Simulation summary

formula	case	method	remark	average length of the bonds to titanium [Å]	effective coordination number (ECoN) of Ti	average length of the bonds to tantalum [Å]	effective coordination number (ECoN) of Ta	average length of the bonds to neodymium [Å]	effective coordination number (ECoN) of Nd
α-PbO<sub>2</sub>-structured TiO<sub>2</sub> with 1 Nd_Ti and 1 Ta_Ti substitutions in 16 formula units	lowest in energy of the arrangements tried, cell shape and volume relaxed, space group P1	r2SCAN+rVV10	not checked against measurements; the α-PbO2-type cell is partly reconstructed; the α-PbO2-type cell's phonons weren't tested	1.939	5.4	2.018	6	2.319	6.4